Calculations on TiRhCoCd (space group F-43m) with HISS yield a bulk modulus of 196 GPa. With MACE-MPA-0 (machine-learned potential), we obtain for rhombohedral AlBi2RuO6 (space group No. 148) a bulk modulus of 113 GPa. With HSE06, we obtain for monoclinic SnBePAs (space group No. 9) a bulk modulus of 75 GPa. Calculations on orthorhombic Bi2Zr3As (space group No. 63) (at the lattice parameters of Zr3Bi2Sb) with PBEsol yield a bulk modulus of 81 GPa. With SevenNet-l3i5 (machine-learned potential), we obtain for monoclinic Ni3Co4Ag (space group No. 12) a bulk modulus of 193 GPa. Calculations on monoclinic Cs6H2ClF3 (space group No. 8) with r2SCAN yield a bulk modulus of 16 GPa. With PET-MAD-S 1.6 (machine-learned potential), we obtain for Nb3SiC (space group Cmcm) a bulk modulus of 208 GPa. With PET-OMAD-S (machine-learned potential), we obtain for trigonal Lu2AsTe (space group No. 156) a bulk modulus of 57 GPa. Calculations on orthorhombic Ga2CuTe4 (space group No. 40) with MACE-MPA-0 (machine-learned potential) yield a bulk modulus of 30 GPa. With SevenNet-l3i5 (machine-learned potential), we obtain for hexagonal AgGdO2 (space group No. 194) a bulk modulus of 103 GPa. With PBEsol, we obtain for hexagonal Pd2ZrZn (space group No. 194) a bulk modulus of 159 GPa. With SevenNet-0 (machine-learned potential), we obtain for rhombohedral Cu4AgIr2 (space group No. 160) a bulk modulus of 157 GPa.